Calculated properties

[r2SCAN meta-GGA] WVGe2Si2 (space group Cm, #8): mean V-site bond distance (CN = 10) = 2.623 Å
[r2SCAN meta-GGA] WVSiGe3 (space group Cm, #8): mean V-site bond distance (CN = 10) = 2.644 Å